| compound | space group | functional | volume per atom [Å^3/atom] |
|---|---|---|---|
| In3Pd | Cmcm | revTPSS | 20.9 |